Simulation summary

amorphous In-Ga-Zn oxide (In:Ga:Zn = 3:1:1), Zn atom (bonded to 3 O; to 4 O without the defect; 3.52 Å from the defect) at an O vacancy (charge +2; the missing O was bonded to 2 In and 1 Ga; nearest metals Ga at 1.8 Å, In at 2.0 Å, In at 2.5 Å, In at 3.4 Å and Zn at 3.5 Å) by LAK on r2SCAN geometries (remark: such values missed their lab check; a learned potential made the glass; includes a lasting rearrangement of the glass) → ⁶⁷Zn quadrupolar coupling constant C_Q 48.1 MHz
monoclinic HfO2, Sc–W complex (Sc_{Hf}–W_{Hf}), charge +2, spin 1/2, about C1 symmetry, nucleus: W with 7 O at 1.85 to 2.25 Å, part of the defect, 3.66 Å from the atom with the most spin by PBEsol on HSE06 geometries (remark: transition-metal guests' couplings missed their lab check; the PAW potential made test molecules' isotropic parts too large; the isotropic part lacks core polarization) → ¹⁸³W isotropic hyperfine coupling constant -2.27 MHz
clean α-Al2O3(0001) surface, In atom (bonded to 3 Cl, and to 3 O of the surface) of intact adsorbed InCl3, 0.73 nm⁻² coverage by r2SCAN ΔSCF on r2SCAN+rVV10 geometries (remark: its lab check passed, but had no case like this; its calibration, in a metal, may not carry over) → In 3d5/2 BE (vs. E_vac of the adsorbate-free surface, one-point calibration to experiment) 451.24 eV
(10-11) face of ruthenium with one hydrogen atom incorporated substitutionally in its first atomic layer, vacancy formation included, H at the side of the vacancy by r2SCAN+rVV10 on rescaled rev-vdW-DF2 geometries (remark: the same calculation in rev-vdW-DF2 missed its lab check on pure metals) → E_f(H_Ru) with μ_H = ½ E(H2, g) and μ_Ru from bulk Ru 0.42 eV, energy of segregation from the corresponding site 4.4 Å deep to this site (negative if favorable) -2.17 eV
zinc-blende Si0.5Ge0.5, Sn–vacancy complex (Sn_{Ge}–V_{Si}), an ordered alloy, charge +1, spin 1/2, about Cs symmetry, nucleus: Ge with 3 Si at 2.40 to 2.44 Å, 3.86 Å from the atom with the most spin, mean of 2 alike by DD-PBE0 on HSE06 geometries (remark: sensitive to the k-mesh) → local spin population from Voronoi analysis 0.060 electrons
elementary step SiBrCl3* → SiBrCl2* + Cl* on the Si-terminated ZrSi2(021) surface, axes c < a < b by optB88-vdW//rev-vdW-DF2 (remark: the same calculation in rev-vdW-DF2 missed its lab check; DFT didn't follow the whole path) → activation energy from the adsorbed reactant 0.25 eV, energy of the activated complex relative to the reactant in the gas phase -0.26 eV
Au substituting for Si near the interface between Si4O5N2 and Si(001), located in Si, interface 1 at a distance of 3.4 Å by HSE06 (remark: one site in one model) → +1/0 CTL with respect to the VBM of Si 0.11 eV, 0/-1 CTL with respect to the VBM of Si 0.51 eV
non-crystalline Ga-Zn oxide of metal composition Ga:Zn = 5:1, O atom (neighbours Ga at 1.91 Å (which has 4 O), Ga at 1.93 Å (4 O), Ga at 2.00 Å (4 O); 2.1 Å from the defect) at an O vacancy (charge +2; the missing O was bonded to 3 Ga; nearest metals Ga at 1.9 Å, Ga at 2.8 Å, Ga at 2.9 Å, Ga at 3.1 Å and Ga at 3.6 Å) by r²SCAN (remark: such values missed their lab check; a learned potential made the glass; includes a lasting rearrangement of the glass) → C_Q(¹⁷O) 7.40 MHz, EFG asymmetry parameter η 0.20